Calculated properties

With r²SCAN+rVV10, we obtain for an m-ZrO2 (110) slab in vacuum (P21/c, 3 cation layers) (adsorbate-free) (remark: not checked against measurements; it may have no barrier to the lower form; only metastable) an E_rel with respect to the lowest minimum located for this film of 104 meV per cation.
Calculations on an O atom (bonded to 3 In and 1 Ga; 3.87 Å from the defect) at interstitial H (charge -1; as a hydroxyl; nearest metals In at 2.6 Å, In at 2.6 Å, In at 2.9 Å, In at 3.2 Å and In at 3.5 Å) in amorphous indium-gallium oxide (3:1 In:Ga) with HSE06 on r²SCAN geometries (remark: such values missed their lab check; a learned potential made the glass; metals trap two of the electrons, and in HSE06 such forms are almost never as stable as charge +1) yield a ¹⁷O quadrupole coupling C_Q (eQV_zz/h) of 2.48 MHz.
Calculations on B out-diffusion at the stepped Rh(211) surface (B_sub → B_ads at 1.4 atoms nm⁻², minimum-energy sites, subsurface site taken within the first 2.15 Å) with BEEF-vdW on rescaled rev-vdW-DF2 geometries (remark: not checked against measurements) yield a ZPE-uncorrected overall barrier of 0.53 eV.
With transition-state theory on RPBE//r²SCAN+rVV10, we obtain for the reaction N-Ti(C5H5)(NMe2)2* + NH3 → N-Ti(C5H5)(NH2)(NMe2)* + HNMe2 (co-reactant's ligand exchange; following N-H* + TiCp(NMe2)3 → N-Ti(C5H5)(NMe2)2* + HNMe2; the grafted Ti is bonded to one N of the surface) on TiN(111) terminated by a full NH layer at the next N lattice sites (0.93 nm² surface cell) (remark: r2SCAN+rVV10 missed its lab check on barriers; a higher saddle may lie on the way) a base-10 logarithm of the per-site rate (s⁻¹, per free site) of barrier crossing from the gas at 1 Torr and 100 °C of -12.0, a base-10 logarithm of the per-site rate (s⁻¹, per free site) of barrier crossing from the gas at 1 Torr and 200 °C of -9.0, a base-10 logarithm of the per-site rate (s⁻¹, per free site) of barrier crossing from the gas at 1 Torr and 300 °C of -6.9, a base-10 logarithm of the per-site rate (s⁻¹, per free site) of barrier crossing from the gas at 1 Torr and 400 °C of -5.5, a log10 of the rate constant in s⁻¹ from the adsorbed state at 100 °C of -6.5 and a log10 of the rate constant in s⁻¹ from the adsorbed state at 200 °C of -2.8.
With r2SCAN, we obtain for cubic SeZn (F-43m) (sheared along [1-10] on (111), cell otherwise free to relax) a shear modulus G at small strain of 23 GPa.
Calculations on the reaction HCOOH* → CHOH* + O* on Mo(321) precovered with 1.8 acac per nm² (1.67 nm² cell, acac: acetylacetonate) with r²SCAN+rVV10//rev-vdW-DF2 (remark: the same calculation in rev-vdW-DF2 missed its lab check on clean surfaces' barriers; the layer has a lower arrangement that the search missed; any barrier to entering the layer is left out) yield a transition-state level on the energy profile, with the gas-phase reactant as zero of -1.40 eV.
With transition-state theory with Eckart tunneling on ωB97M-V//ωB97X-D3(BJ), we obtain for the ligand-exchange reaction Pt(CH2CHCH2)2(g) + SiH3N(CH3)2(g) → Pt(CH2CHCH2)(N(CH3)2)(g) + SiH3CH2CHCH2(g) (remark: not checked against measurements) a common logarithm of the limiting high-pressure reaction probability per collision at 100 °C of -20.4, a common logarithm of the limiting high-pressure reaction probability per collision at 200 °C of -17.6, a common logarithm of the limiting high-pressure reaction probability per collision at 300 °C of -15.8 and a common logarithm of the limiting high-pressure reaction probability per collision at 400 °C of -14.5.
Calculations on Ag at the Σ3 (112)[1-10] coherent twin boundary in bcc W (sitting substitutionally on W positions, solute excess counted as 2.71 solute atoms per nm²) with LAK + Landauer transport (remark: the same calculation in r2SCAN missed its lab check on pure metals' clean boundaries; may not be converged) yield a change in specific resistance relative to the clean grain boundary of 0.54 fΩ m², a specific resistance (resistance × area) of 1.64 fΩ m², a mean reflection coefficient for electrons of 54.6 % and a Landauer–Büttiker conductance per unit area of 0.3321 ×10¹⁵ S/m².
Calculations on the Si2Cl6* → SiCl2SiCl3* + Cl* step on Si-terminated NiSi2(111) at a CH2CHCH2 precoverage of 5.2 nm⁻² (surface cell area 1.15 nm²) with harmonic transition-state theory on rev-vdW-DF2 (remark: this method missed its lab check on clean surfaces' barriers; the layer has a lower arrangement that the search missed; the surface itself rearranges; the search may have missed a lower arrangement of the layer; the barrier may be too low, as DFT didn't follow the whole path; may be too fast, as any rise to the separated fragments isn't counted) yield a log10 of the probability of reaction per impinging gas molecule at 300 °C, provided the layer does not block it of -17.4.
With HISS, we obtain for a Si DB (N_3 back-bonds) with added S near the SiO2/Si3N4 interface (6.8 Å into the a-Si3N4 from interface 1) (remark: one site in one model; shallow levels aren't counted; a lower structure may be missing; the passivant also bonds to other atoms; the passivant doesn't stay bonded at the defect; the defect moves or rebonds away from this site; its rebonding leaves an atom further out short of a bond) a thermodynamically stable charge state with EF at the valence band maximum of amorphous Si3N4 of 3 e and a defect charge state with the Fermi level at the conduction band edge of amorphous Si3N4 of -3 e.
With DD-PBE0 on HSE06 geometries, we obtain for Ni_Si in zinc blende Si0.5Ge0.5 (F-43m) (an ordered alloy, charge -1, spin 1/2, about Cs symmetry, nucleus: Si with 4 Ge at 2.39 to 2.41 Å, 3.94 Å from the atom with the most spin, mean of 2 alike) (remark: not the lowest state that a search found; not HSE06's ground state) a net unpaired spin inside the atomic Voronoi polyhedron of 0.040 electrons.
Calculations on an O atom (of a hydroxyl; neighbours In at 2.27 Å (which has 5 O), In at 2.30 Å (4 O), In at 2.31 Å (5 O); H at 0.985 Å; 0.99 Å from the defect) at an O vacancy holding two H (charge +2; as one H on metal and a hydroxyl; the missing O was bonded to 3 In; nearest metals In at 2.2 Å, In at 2.3 Å, In at 2.4 Å, In at 3.2 Å and In at 3.2 Å) in amorphous In2O3 (a-In2O3) with r2SCAN (remark: such values missed their lab check; a learned potential made the glass) yield a ¹⁷O quadrupole coupling C_Q (eQV_zz/h) of -5.21 MHz and a quadrupolar asymmetry parameter ηQ of 0.27.
Calculations on gaseous Ir(NMe2) (name: (dimethylamido)iridium) with binary-encounter-Bethe (BEB) theory on G0W0 levels//ωB97X-D3(BJ) (remark: not checked against measurements) yield a total ionisation cross section σ_ion for 50 eV electrons of 16.8 Å², a total ionisation cross section σ_ion for 70 eV electrons of 17.3 Å², a total ionisation cross section σ_ion for 100 eV electrons of 16.6 Å², a total ionisation cross section σ_ion for 200 eV electrons of 13.0 Å², a total ionisation cross section σ_ion for 500 eV electrons of 7.58 Å² and a total ionisation cross section σ_ion for 1000 eV electrons of 4.59 Å².
With ωB97M-V/SMD//B3LYP-D4, we obtain for the aqueous cleavage of the Zn-O bond of Zn(OH)(H2O)2-OIn(OH)2(H2O) (a cluster model of an oxide of In, Ga, Zn or Sn, such as IGZO or ITO) by H3PO4 (3 further explicit waters, etchant at 1 mol/L, a path on which the metal first binds the new group) (remark: this method missed its lab check; includes the metal's uptake of water; the metal may hold too few waters; forms with a further bridge, which can be much lower, were left out) a ΔE_elec of the reactant complex vs. separated reactants of -150.8 kJ/mol and an E_elec(TS2, Zn–O breaking and H transfer) − E_elec(separated reactants) of -129.1 kJ/mol.
Calculations on the 24 In atoms in amorphous In-Ga oxide (In:Ga = 1:2) (defect-free, quenched sample 3) with r²SCAN with semicore states (remark: such values missed their lab check, which had only other elements; a learned potential made the glass) yield an average magnitude of the ¹¹⁵In quadrupole coupling constant C_Q over all In atoms of 243 MHz, an average absolute nuclear quadrupole coupling constant (C_Q) of ¹¹⁵In for the 9 sites with 5-fold oxygen coordination of 246 MHz and an average absolute nuclear quadrupole coupling constant (C_Q) of ¹¹⁵In for the 14 sites with 6-fold oxygen coordination of 251 MHz.
Calculations on a free-standing HfO2 slab (parent phase: antipolar orthorhombic Pbca, orientation: (001), cation layers: 6) (orientation given for a 10.0 × 5.2 × 5.0 Å bulk cell, uncapped, gadolinium doping in the second cation plane, 2 Gd in place of Hf with 1 oxygen vacancy per 52 Å² cell) with one-shot HSE06 on r²SCAN+rVV10 orbitals and geometries (remark: not checked against measurements; includes a move of the O vacancy to the surface; the k-mesh can miss a band edge; 4f levels left out) yield an ionization energy of the surface near the dopants of 7.81 eV, an ionisation energy of the far face of 7.80 eV, an electron affinity (E_vac − EC), near-dopant face of 3.06 eV, a depth of the conduction band minimum below the vacuum level of the far face of 3.05 eV and a calculated bandgap energy (counting any surface states) of 4.75 eV.
Calculations on the Nb_Hf–F_i pair in monoclinic HfO2 (charge +1, spin 1/2, about C1 symmetry, nucleus: F with 2 O at 2.09 to 2.34 Å and 3 Hf at 2.23 to 2.42 Å, part of the defect, 2.09 Å from the atom with the most spin) with r²SCAN on HSE06 geometries (remark: in a test radical the isotropic part was over 25% off the all-electron value) yield a Fermi contact hyperfine constant for ¹⁹F of 325 MHz and a ¹⁹F dipolar hyperfine coupling T (A∥ = A_iso + 2T) of 189 MHz.
Calculations on a Cl atom (bonded to W, and to Co and Si of the surface) of intact adsorbed WOCl4 on pristine CoSi2(111) terminated by a complete Si–Co–Si triple layer (adsorbate coverage of 0.91 per nm²) with PBEsol ΔSCF on r²SCAN+rVV10 geometries (remark: not checked against measurements; partly dissociated, with a bond stretched by over 18%; at best metastable, as a reacted form is lower) yield a BE(Cl 2p3/2) + Φ(adsorbate-free surface) − BE(Cl 2p3/2, Cl bonded to W in WOCl4 gas) of -2.22 eV.
Calculations on the etch step *PH2 + *PH → *P + PH3(g) (PH3 forming from PH2 and a neighbouring PH; once the site has reacted with 3 HCl) on bare InP(110) (1.47 nm² cell) with RPBE//r²SCAN+rVV10 (remark: not checked against measurements; a higher saddle may lie on the way; the initial surface may have a lower form; the reference surface relaxed to a lower form; the saddle covers only a later part of the step; the saddle covers only part of the step) yield a backward barrier from the adsorbed product state of 0.28 eV.
With RPBE on r²SCAN geometries, we obtain for V_Al⁰ in cubic Al2Au (Fm-3m) (remark: not checked against measurements) a formation energy relative to bulk Al of 1.49 eV.
Calculations on an ordered monolayer of the carboxylic acid C7H5F9O2 (R-COOH → RCOO* + ½ H2, R = 1H,1H,2H,2H-perfluorohexyl) on bare NiAl(110) (2.47 molecules per nm², 2 per cell) with optB88-vdW on rev-vdW-DF2 geometries (remark: this kind of calculation missed its lab check; such changes were mostly too negative; noisy by about 0.05 eV) yield a work function change upon coating of -0.93 eV.
Calculations on one impact of a neutral 15 eV Ar atom on free-standing single-layer hexagonal BN (incident along the normal, aimed at a point 0.1 Å from the middle of the widest gap between the top atoms, on a line that passes 1.35 Å from N at the top and 1.38 Å from B at the top, slab at 0 K, depths below the host's highest atom, negative above it) with r²SCAN molecular dynamics (remark: one trajectory, not a mean) yield a potential energy change at 1.3 fs of -0.02 eV, a potential energy change at 8.9 fs of 0.29 eV, a potential energy change at 16.6 fs of 2.45 eV, a potential energy change at 26.7 fs of 8.90 eV, a potential energy change at 62.9 fs of 7.59 eV and a potential energy change at 87.6 fs of 5.24 eV.
Calculations on an O atom (bonded to 4 In; 2.92 Å from the defect) at an O vacancy (charge 0; the missing O was bonded to 2 In and 1 Zn; nearest metals In at 1.8 Å, Zn at 2.0 Å, In at 2.1 Å, In at 3.5 Å and Ga at 3.5 Å) in amorphous oxide with a metal composition of In:Ga:Zn = 4:2:3 with LAK on r²SCAN geometries (remark: such values missed their lab check; a learned potential made the glass) yield a ¹⁷O quadrupole coupling C_Q (eQV_zz/h) of 1.82 MHz.
With r²SCAN+rVV10, we obtain for PtSSe (S-Pt-Se from the top) on GaS in the AbbA CaB stacking (anion positions in capital letters, lowest plane first, strained to remove the lattice mismatch) (remark: not checked against measurements) a valence band edge vs. the vacuum level above the top surface (at 0.20 of the way along Γ→K) of -6.634 eV, a fraction of the VBM state localized on layer 1 from the bottom of 10 %, a fraction of the VBM state localized on layer 2 from the bottom of 90 %, a CBM energy at 0.77 of the distance from Γ to K, referenced to the top-surface vacuum level of -4.903 eV, a fraction of the CBM state localized on layer 1 from the bottom of 1 % and a fraction of the CBM state localized on layer 2 from the bottom of 99 %.
Calculations on the reaction HCl(g) → HCl(surface, split or whole) on Ge(111)-H surface (one H on each top Ge atom) at an adsorbed HCl coverage of 4.8 per nm² (1.25 nm² surface cell) with RPBE//r²SCAN+rVV10 (remark: r2SCAN+rVV10 missed its lab check on metals; a rebuilt layer, which a real surface needn't reach) yield a mean differential reaction energy over the range from zero to this coverage of -0.01 eV and a mean ΔE_rxn from 3.2 nm⁻² up to this coverage of -0.08 eV.
With LAK on r²SCAN geometries, we obtain for an In atom (bonded to 5 O; 2.83 Å from the defect) at an O vacancy holding one H (charge +1; as H on metal; the missing O was bonded to 3 In; nearest metals In at 1.9 Å, In at 2.0 Å, In at 2.1 Å, Zn at 3.5 Å and In at 3.5 Å) in amorphous indium-zinc oxide (5:1 In:Zn) (remark: such values missed their lab check, which had only other elements; a learned potential made the glass) a ¹¹⁵In C_Q of -187 MHz.
Calculations on a Ga atom (bonded to 4 O; 2.08 Å from the defect) at an O vacancy (charge +2; the missing O was bonded to 1 In, 1 Ga and 1 Zn; nearest metals In at 2.1 Å, Ga at 2.1 Å, Zn at 2.4 Å, In at 3.2 Å and Ga at 3.3 Å) in amorphous oxide with a metal composition of In:Ga:Zn = 3:1:1 with r2SCAN (remark: not checked against measurements; a learned potential made the glass; without the cell's charged background, about 0.2 eV higher per unit of positive charge; with the core hole its sign may differ) yield an initial-state gallium 1s core-electron binding energy minus its mean value in the film without defects of 0.36 eV and an initial-state chemical shift of the Ga 1s XPS binding energy from the same atom's defect-free value of 0.34 eV.
Calculations on heavily doped InSb (F-43m) with 3.12% substitution of In by Cd ([Cd] = 4.5×10²⁰ cm⁻³) (ordered doping with neutral centers, lattice parameters constrained to undoped r2SCAN+rVV10 values, excluding spin-orbit coupling) with HSE06 on r²SCAN geometries (remark: not checked against measurements) yield an EF depth below EV (undoped host in the RBA, same hole density p) of 0.203 eV and a g(EF) of the undoped host in the rigid-band model at equal hole concentration of 3.5e+21 per eV per cm³.
With LAK on r²SCAN geometries, we obtain for a Ga atom (bonded to 4 O; to 5 O without the defect; 2.21 Å from the defect) at an O vacancy holding one H (charge +1; as H on metal; the missing O was bonded to 2 Ga and 2 Zn; nearest metals Ga at 2.2 Å, Zn at 2.4 Å, Ga at 2.4 Å, Zn at 2.6 Å and Ga at 3.5 Å) in amorphous gallium-zinc oxide (2:1 Ga:Zn) (remark: such values missed their lab check; a learned potential made the glass) a ⁷¹Ga quadrupole coupling C_Q (eQV_zz/h) of -17.4 MHz.
With RPBE on r²SCAN+rVV10 geometries, we obtain for a shorted MIM capacitor with a wurtzite Al0.67Sc0.33N(0001) dielectric and Pt(111) electrodes (8 cation planes thick, ordered alloy with zigzag chains of the rarer cation, fcc Pt strained to fit the film, abrupt single-domain model, with Ru in place of the metal of the electrode's first plane at its top interface) (remark: not checked against measurements; an electrode reconstructed) an interface-averaged electron Schottky barrier in the up-polarized state minus that in the down-polarized state of -0.10 eV and an energy per unit area for upward polarization relative to downward of 1.36 J/m^2.
With rev-vdW-DF2//r²SCAN+rVV10, we obtain for the reaction Ni(C2H5)2* → Ni(C2H5)2(g) at the added Ni atom (originally bonded to 4 Cl) on NiCl2(10-14) + 1 NiCl2 unit (1.44 nm² surface cell) (remark: not checked against measurements) an energy cost of releasing the etch product from the surface into the gas phase of 1.53 eV.
With r²SCAN-D4//rev-vdW-DF2, we obtain for the sublimation Ga2(C7H17N2O)2(Me)4(s) → Ga2(C7H17N2O)2(Me)4(g) (C7H17N2O has SMILES CN(C)CC([O-])CN(C)C) (molecular crystal, space group P-1, Z = 1 per primitive cell, hypothetical packing taken from the In analogue, ordered model of a disordered crystal) (remark: the same calculation in rev-vdW-DF2 missed its lab check on differences between like compounds) a Δ_subH at 298 K of 126.1 kJ/mol.